Within DFT (r2SCAN), hafnium titanium chromium germanide (HfTiCr2Ge2) in P-62m, No. 189 is found to have a density of 8.37 g/cm³, an energy above competing phases of 40 meV/atom, a cohesive energy of 4.75 eV/atom and a states at Fermi level of 0.44 per eV per atom.

Within r2SCAN+U, copper iron aluminum oxide (Cu2FeAlO5) in P-1, No. 2 is found to have a density of 5.17 g/cm³ and an energy above competing phases of 53 meV/atom.

Within r2SCAN+U, alpha-ferric fluoride is found to have a density of 3.65 g/cm³ and an energy above competing phases of -275 meV/atom. In the lab, it shows a density of 3.52 g/cm³ (D0_12).

CmSI in R-3m was studied in r2SCAN+rVV10, where its density equals 6.91 g/cm³, its energy above competing phases equals -9 meV/atom and its cohesive energy equals 4.85 eV/atom.

Within r2SCAN+U+rVV10, FeMoCl6 in P-62m is found to have a density of 3.05 g/cm³ and an energy above competing phases of 52 meV/atom.

Within DFT (r2SCAN), magnesium tantalum oxide (Mg3TaO5) in P3, No. 143 is found to have a density of 5.97 g/cm³, an energy above competing phases of 60 meV/atom and a cohesive energy of 5.96 eV/atom.

Within r2SCAN+rVV10, molybdenum cobalt arsenide (Mo2CoAs3) in P-6m2, No. 187 is found to have a density of 8.69 g/cm³, an energy above competing phases of 24 meV/atom, a cohesive energy of 4.64 eV/atom and a states at Fermi level of 0.46 per eV per atom.

Within r2SCAN+rVV10, HoCCl6 in P21/m, No. 11 is found to have a density of 3.24 g/cm³ and an energy above competing phases of 22 meV/atom.

Within DFT (r2SCAN), Ir2SiO6 in Pnma, No. 62 (nonmagnetic calculation) is found to have a density of 9.80 g/cm³, a cohesive energy of 5.40 eV/atom and a states at Fermi level of 0.051 per eV per atom.

Ga2O(CN2)2 in P-3c1 was studied in r2SCAN+rVV10, where its density equals 4.11 g/cm³, its energy above competing phases equals 197 meV/atom and its cohesive energy equals 5.26 eV/atom.

Within r2SCAN+rVV10, CoZn2Sn in P42/mnm is found to have a density of 7.67 g/cm³, an energy above competing phases of 133 meV/atom, a cohesive energy of 2.88 eV/atom and a states at Fermi level of 0.20 per eV per atom.

VMn3Al2C2 in P63/mmc was studied in DFT (r2SCAN), where its density equals 5.29 g/cm³, its energy above competing phases equals 69 meV/atom, its cohesive energy equals 4.86 eV/atom and its states at Fermi level equals 0.34 per eV per atom.

Within DFT (r2SCAN), HoPtAu intermetallic in P-62m, No. 189 is found to have a density of 15.36 g/cm³, an energy above competing phases of 41 meV/atom and a states at Fermi level of 0.41 per eV per atom.

Within DFT (r2SCAN), Ti18TaFeC20 in I4/m is found to have a density of 5.50 g/cm³, an energy above competing phases of 51 meV/atom, a cohesive energy of 7.11 eV/atom and a states at Fermi level of 0.19 per eV per atom.

Within DFT-PBEsol, vanadium palladium selenide (VPd5Se) in P4/mmm, No. 123 is found to have a density of 10.13 g/cm³, an energy above competing phases of 90 meV/atom and a states at Fermi level of 0.93 per eV per atom.

Within DFT (r2SCAN), bismuth rhodium ruthenium oxide (BiRhRuO6) in P312, No. 149 is found to have a density of 7.51 g/cm³, an energy above competing phases of 41 meV/atom, a cohesive energy of 4.53 eV/atom and a states at Fermi level of 0.51 per eV per atom.

Within r2SCAN+rVV10, Ti3S4F in C2/m, No. 12 is found to have a density of 3.61 g/cm³, an energy above competing phases of 106 meV/atom, a cohesive energy of 5.39 eV/atom and a states at Fermi level of 0.49 per eV per atom.

Within r2SCAN+rVV10, cobalt nickel copper arsenide (Co2NiCu3As3) in P21/m, No. 11 is found to have a density of 8.64 g/cm³, an energy above competing phases of 71 meV/atom, a cohesive energy of 4.16 eV/atom and a states at Fermi level of 0.38 per eV per atom.

lanthanum nickel boride (LaNiB) in P21/c, No. 14 was studied in DFT (r2SCAN), where its density equals 6.94 g/cm³, its energy above competing phases equals 27 meV/atom, its cohesive energy equals 5.33 eV/atom and its states at Fermi level equals 0.23 per eV per atom.

Hf2SnO5 in P-1 was studied in r2SCAN+rVV10, where its density equals 8.69 g/cm³, its energy above competing phases equals 61 meV/atom and its cohesive energy equals 7.09 eV/atom.

Within DFT (r2SCAN), strontium zinc aluminum sulfide (SrZnAl2S5) in I4/mcm, No. 140 is found to have a density of 3.36 g/cm³, an energy above competing phases of 322 meV/atom and a cohesive energy of 4.02 eV/atom.

CaRuSb2Te6 in P-1, No. 2 was studied in DFT (r2SCAN), where its density equals 5.77 g/cm³, its energy above competing phases equals 251 meV/atom and its cohesive energy equals 3.03 eV/atom.

Within r2SCAN+rVV10, Cd2AsSe4F in P1 is found to have a density of 5.22 g/cm³, an energy above competing phases of 51 meV/atom and a cohesive energy of 2.91 eV/atom.

Within DFT (r2SCAN), tantalum vanadium manganese silicide (Ta3V6MnSi2) in P3m1, No. 156 is found to have a density of 9.25 g/cm³, an energy above competing phases of 144 meV/atom, a cohesive energy of 5.65 eV/atom and a states at Fermi level of 0.93 per eV per atom.

Within DFT (r2SCAN), Sr8Ni4O15 in C2/m is found to have a density of 5.51 g/cm³, an energy above competing phases of 24 meV/atom, a cohesive energy of 5.06 eV/atom and a states at Fermi level of 0.17 per eV per atom.

V4BeB4 in I4/mmm was studied in DFT (r2SCAN), where its density equals 5.17 g/cm³, its cohesive energy equals 5.92 eV/atom and its states at Fermi level equals 0.414 per eV per atom.

Within r2SCAN+U, iron tungsten oxide (Fe2WO6) in Aea2, No. 41 is found to have a density of 4.96 g/cm³ and an energy above competing phases of 96 meV/atom.

Within r2SCAN+rVV10, GeSe3 in Pmn21, No. 31 is found to have a density of 4.67 g/cm³, an energy above competing phases of 45 meV/atom and a cohesive energy of 3.22 eV/atom. Experimentally, Ge0.25Se0.75 (alloy, amorphous) has a density of 4.35 g/cm³.

W2FeSn intermetallic in P2/m, No. 10 was studied in DFT (r2SCAN), where its density equals 13.14 g/cm³, its energy above competing phases equals 75 meV/atom, its cohesive energy equals 5.89 eV/atom and its states at Fermi level equals 0.43 per eV per atom.

Within DFT (r2SCAN), AlGe3N5 in Cm, No. 8 is found to have a density of 4.86 g/cm³, an energy above competing phases of 52 meV/atom and a cohesive energy of 4.79 eV/atom.

LaSc2NbS6 in Cmcm (no spin) was studied in r2SCAN+rVV10, where its density equals 3.73 g/cm³ and its cohesive energy equals 5.82 eV/atom.

AgMnSbO4F2 in Immm, No. 71 was studied in r2SCAN+U+rVV10, where its density equals 4.57 g/cm³ and its energy above competing phases equals 226 meV/atom.